Simulation summary

PBEsol on HSE06 geometries predicts that lithium substituting for zinc neighboring lithium substituting for zinc (Li_Zn–Li_Zn) in B4 zinc monoxide (charge state -1, total spin 1/2, approximate point group C1) has a N↑ − N↓ summed over all Li atoms of 0.00 electrons, a N↑ − N↓ summed over all O atoms of 0.87 electrons and a N↑ − N↓ summed over all Zn atoms of 0.12 electrons.